{"compound": "Ru", "space_group": "P63/mmc, no. 194", "system": "substitutional Al-Ti pair (both on Ru sites), 96-site cell, d_pair = 2.79 Å, site-to-site distance 2.71 Å, 4 host neighbors in common", "method": "PBEsol on rescaled r2SCAN geometries", "remark": "the same calculation in r2SCAN missed its lab check on indium's pairs in Cu and Ag", "binding energy of the complex (positive if association is favoured) [eV]": -0.126}
{"compound": "Cu", "space_group": "Fm-3m, no. 225", "system": "substitutional Mn-Cl pair (both on Cu sites), 108-site supercell, pair separation 4.99 Å, ideal site separation 5.05 Å, 1 common host neighbor", "method": "PBEsol on rescaled r2SCAN geometries", "remark": "the same calculation in r2SCAN missed its lab check on indium's pairs in Cu and Ag", "binding energy of the complex (positive if association is favoured) [eV]": 0.040}
{"compound": "one O atom on isolated graphene with one C6 ring removed and the dangling bonds of its 6 rim carbons each saturated by one F", "method": "HSE06-D3(BJ) on r2SCAN+rVV10 geometries", "remark": "barely checked against measurements", "Eb (most stable site, vs. free atom, positive when bound) [eV]": 2.53, "E_ads(½ O2) at the deepest site [eV]": 0.15, "energy of the deepest site relative to adsorption on the pristine sheet [eV]": -0.93}
{"compound": "Mo", "space_group": "Im-3m", "system": "H-H pair (interstitial H), 108-site supercell", "method": "r²SCAN", "remark": "not checked against measurements", "Eb of the most stable configuration found (Eb > 0 for attraction) [eV]": 0.022}